DFT results

| crystal | case | theory | remark | interband reflection probability of electrons |
|---|---|---|---|---|
| pristine Si-terminated (001) surface of C11b MoSi2 | cleavage plane chosen to leave the surface layer 1.33 Å above the adjacent (Si) layer, primitive (1×1) cell | r²SCAN | not checked against measurements | 0.00 |